First-principles data

Formula; Case; Functional; Remark; Result
amorphous SiO2 with 4.1 OH per nm²; "reaction O-H* + HfCl4 → O-HfCl3* + HCl at a full inhibitor layer of butylphosphonic acid (bound by BuPO3H2 + OH* → PC4H10O3* + H2O; 3.4 per nm²), 1.45 nm² cell"; HSE06-D3(BJ)//r2SCAN+rVV10; "not checked against measurements; one patch of a glass that a learned potential made; the separated products may be too high; the slab has a lower form"; reaction energy including product desorption, relative to the separated reactants -0.17 eV
amorphous InGaZnO4; "O atom (of a hydroxyl; neighbours In at 2.12 Å (which has 6 O), In at 2.13 Å (6 O); H at 0.963 Å; 0.96 Å from the defect) at interstitial H (charge +1; as a hydroxyl; nearest metals In at 2.6 Å, In at 2.7 Å, Ga at 3.0 Å, Ga at 3.0 Å and Zn at 3.4 Å)"; r2SCAN with half a core hole; "such values missed their lab check; a learned potential made the glass"; "O K-edge onset energy relative to that of the same atom in the defect-free cell 1.88 eV; shift in the center of gravity of the O K-edge absorption relative to the same atom without the defect 1.47 eV"
clean Ru(0001); "reaction MoO2Cl* → MoO2* + Cl* (further dissociation; following MoO2Cl2 → MoO2Cl* + Cl*; the grafted Mo is bonded to three Ru of the surface), A = 1.01 nm² per surface cell"; rev-vdW-DF2//r2SCAN+rVV10; not checked against measurements; "energy of the products relative to the reactants 0.32 eV; reaction energy for forming the product at the most favourable site found 0.18 eV"
diamond cubic silicon; Beᵢ, total magnetic moment 0 μB for q = +2 and 1 μB for q = +1; r2SCAN; such energies were too low in their lab check; "E_em^vert (e⁻ capture, initial q = +2) 0.64 eV; vertical optical transition energy for electron ionization at q = +1 0.75 eV; vertical photoionisation energy for hole release from charge state +2 0.13 eV"
bcc Mo asymmetric Σ75 (3 4̄ 0)/(2 1̄1 10) GB, 52.2° misorientation, with interstitial O; site no. 135 of 142 in order of increasing energy from a machine-learning potential, 0.67 solutes per nm²; r2SCAN + Landauer transport; this method missed its lab check on pure metals' clean boundaries; "increase in resistance-area product over the clean boundary 0.045 fΩ m²; area-specific resistance 0.990 fΩ m²; mean electron reflection probability for incidence from the (3 4̄ 0) grain 54.2 %; mean electron reflection probability for incidence from the (2 1̄1 10) grain 53.5 %; Landauer G/A 0.5439 ×10¹⁵ S/m²"
HfO₂ (amorphous); -; PBEsol on r2SCAN+rVV10 cells; a learned potential made the glass; computed gap including Urbach-type tail states 3.91 eV
the gas-phase reaction AsH2(OMe) → AsH + MeOH; -; transition-state theory on ωB97M(2)//PBE0-D3(BJ); "not checked against measurements; the products need a change of spin"; "log10 of the high-pressure-limit unimolecular rate constant k∞ in s⁻¹ at 200 °C -10.2; log10 of the high-pressure-limit unimolecular rate constant k∞ in s⁻¹ at 300 °C -6.0; log10 of the high-pressure-limit unimolecular rate constant k∞ in s⁻¹ at 400 °C -3.1"
bare C54-TiSi2(001); "reaction [C2H3O2]* + Ru(tmm)(CO)3 → [C2H3O2]Ru(tmm)(CO)2* + CO (Ru(tmm)(CO)3 = tricarbonyl(trimethylenemethane)ruthenium) at a full inhibitor layer of acetic acid (bound by AcOH → C2H3O2* + H*; 3.2 per nm²), less one molecule per cell,, 1.57 nm² cell"; optB88-vdW//r2SCAN+rVV10; "not checked against measurements; an unconfirmed saddle; its electronic state is in doubt; the slab has a lower form"; activation energy from the adsorbed state 1.18 eV